Computed values

Compound  Symmetry  Method  Remark  Result
Zr6MoZn5  Cmmm  r²SCAN  metallic, and in good metals electrons carry most of the heat  Pugh ratio (K/G) 2.63; longitudinal elastic wave velocity (vl) 4.96 km s⁻¹; speed of sound (transverse waves) 2.49 km s⁻¹; Debye sound velocity vD 2.79 km s⁻¹; Debye temperature (ΘD) 315 K; κph,min 0.79 W m-1 K-1
CaYPdAu  Amm2  r²SCAN  -  elastic constant C11 103 GPa; elastic constant C12 62.6 GPa; elastic constant C13 62.5 GPa; elastic constant C22 89.7 GPa; elastic constant C23 46.6 GPa; elastic constant C33 110 GPa
Au12Zn6Ge  R-3  r²SCAN  -  DOS(EF) (with SOC) 0.27 per eV per atom
VFeNi14  P4/mmm  r²SCAN  -  ΔEf -0.1 eV per atom
tetragonal SiS2  I-42d  r²SCAN  -  first-order pressure coefficient of the electronic gap -162 meV/GPa; calculated volumetric deformation potential of the energy gap 4.62 eV; bulk modulus 28.6 GPa
Ac2HgO2  I4/mmm  r2SCAN+rVV10  -  average Bader charge of Hg -1.16 e; average Bader charge of Ac 2.04 e; average Bader charge of O -1.46 e
Hf2TiAl  P4/mmm  r²SCAN  -  Vzz(Hf) -4.86 ×10²¹ V/m²; EFG asymmetry (Hf) 0.14; magnitude of e²qQ/h at the Hf site 396 MHz; Hf NQR frequency ν_NQR (highest line) 84.7 MHz; Vzz(Ti) -2.84 ×10²¹ V/m²; EFG asymmetry (Ti) 0.05
Ti6CSe2  C2/m  r²SCAN  -  elastic constant C46 13.6 GPa
Rb2BaGeBr6  P2_1/c  r2SCAN+rVV10  -  4p-projected electron count per Ge site in the occupied bands 1.6; 4p-projected electron count per Br site in the occupied bands 5.6; occupied Br 4p band centre relative to the VBM -1.70 eV
CsK2PuF6  R3  r2SCAN+U  -  Pu local moment 4.37 Bohr magnetons
BaLaMg4Pt2  Amm2  r²SCAN  metallic, and in good metals electrons carry most of the heat  Pugh ratio (K/G) 2.02; longitudinal elastic wave velocity (vl) 3.61 km s⁻¹; speed of sound (transverse waves) 1.97 km s⁻¹; Debye sound velocity vD 2.20 km s⁻¹; Debye temperature (ΘD) 224 K; κph,min 0.49 W m-1 K-1
FeGeO  Amm2  r²SCAN  -  largest magnetic moment from the spin density integrated over an atomic sphere 3.15 Bohr magnetons; energy change from the most favourable altermagnetic order to the most favourable competing order -111 meV per magnetic atom